DFT results

WSiC2 [P6_3mc]; DFT (r2SCAN); D(E) averaged from about 0.2 eV below to about 0.2 eV above EF: 0.437 states/eV per atom
KP2 [Fd-3m]; PBE+D3(BJ) (remark: doubtful); D(E) averaged from about 0.2 eV below to about 0.2 eV above EF: 0.804 states/eV per atom
Ni2B [I4/mcm]; DFT-PBE; D(E) averaged from about 0.2 eV below to about 0.2 eV above EF: 0.587 states/eV per atom
AgY6Ca [P-6m2]; DFT (r2SCAN); D(E) averaged from about 0.2 eV below to about 0.2 eV above EF: 1.814 states/eV per atom
Mg2AgCd [Fm-3m]; DFT (LDA); D(E) averaged from about 0.2 eV below to about 0.2 eV above EF: 0.261 states/eV per atom; mean Fermi velocity ⟨vF⟩: 13.00 10⁵ m/s
WNbSi4 [Amm2], +2.25% biaxial strain parallel to (010), zero out-of-plane strain; DFT-PBE; D(E) averaged from about 0.2 eV below to about 0.2 eV above EF: 0.624 states/eV per atom; total energy per atom referenced to zero strain: 16.77 meV per atom; average in-plane normal stress (+ tensile, − compressive): 7.901 GPa
AlGaNAs [R3m], uniaxial strain ε = +1% along [0001]; DFT-PBE; D(E) averaged from about 0.2 eV below to about 0.2 eV above EF: 0.168 states/eV per atom; mean Fermi velocity ⟨vF⟩: 4.916 10⁵ m/s; total energy per atom referenced to zero strain: 0.996 meV per atom; axial stress under uniaxial loading (tensile positive): 1.838 GPa
AlTlNi6N2 [P4/mmm], under biaxial strain of +2.25% in the (001) plane; DFT (r2SCAN); D(E) averaged from about 0.2 eV below to about 0.2 eV above EF: 0.469 states/eV per atom; total energy per atom referenced to zero strain: 10.15 meV per atom; average in-plane normal stress (+ tensile, − compressive): 6.402 GPa
NiPtCu2 [R3m]; DFT-PBEsol; D(E) averaged from about 0.2 eV below to about 0.2 eV above EF: 0.898 states/eV per atom; mean Fermi velocity ⟨vF⟩: 3.440 10⁵ m/s; largest local magnetic moment (spin contribution): 0.307 Bohr magnetons; Drude ħω_p (rms average over x, y and z): 5.705 eV; unscreened plasma energy in the basal plane: 6.038 eV; c-axis unscreened plasma energy: 4.972 eV
CrSe2 [P-3m1], +1.5% biaxial strain in the (0001) plane; DFT (LDA); D(E) averaged from about 0.2 eV below to about 0.2 eV above EF: 0.628 states/eV per atom; mean Fermi velocity ⟨vF⟩: 3.435 10⁵ m/s; spin polarisation of the electronic states near the Fermi level: 73.04 %; largest local magnetic moment (spin contribution): 2.335 Bohr magnetons; total energy per atom referenced to zero strain: 3.449 meV per atom; average in-plane normal stress (+ tensile, − compressive): 2.031 GPa
NiAs-type BiPt [P6_3/mmc]; DFT-PBEsol; D(E) averaged from about 0.2 eV below to about 0.2 eV above EF: 0.456 states/eV per atom; mean Fermi velocity ⟨vF⟩: 9.015 10⁵ m/s; Drude ħω_p (rms average over x, y and z): 7.175 eV; unscreened plasma energy in the basal plane: 7.494 eV; c-axis unscreened plasma energy: 6.492 eV; ρ0λ averaged over transport directions: 9.651 10⁻¹⁶ Ω m²
Ge2SiC [P3m1], under 1 GPa; revPBE; D(E) averaged from about 0.2 eV below to about 0.2 eV above EF: 0.417 states/eV per atom; mean Fermi velocity ⟨vF⟩: 6.337 10⁵ m/s